At the r2SCAN+rVV10 level, Ga2SiS5 in #12 shows a ρ_calc of 3.00 g/cm^3, a decomposition energy (negative if stable) of 40 meV/atom and a cohesion energy of 4.04 eV atom⁻¹.
According to r2SCAN+U, BaNi2SiO6 in P21/m has a ρ_calc of 4.77 g/cm^3 and a decomposition energy (negative if stable) of 74 meV/atom.